With ωB97X-D3(BJ), we obtain for an intermediate of the gas-phase ligand exchange TaH3Cp2 + AlCl3 → TaH3CpCl + AlCpCl2 (on the singlet surface, new bonds made with the old ones still present) a S − S(separated reactants) at 298 K and 1 bar of -164.0 J/(mol K), a Ta–Al bond length (additional bond between the reactants) of 3.04 Å, a Mayer bond order of the additional Ta–Al bond between the two reactants of 0.24, a H–Al bond length (additional bond between the reactants) of 1.68 Å, a Mayer bond order of the additional H–Al bond between the two reactants of 0.35 and a net Hirshfeld charge on the first reactant moiety of 0.27 e.
With r²SCAN+rVV10//rev-vdW-DF2, we obtain for the reaction Hf(NH2)CpCl* → HfCp(NH)Cl* + H* on Hf/N-terminated HfN(100) (remark: this method puts whole depositions too far uphill) a reaction energy for separately adsorbed reactants and products of -0.56 eV.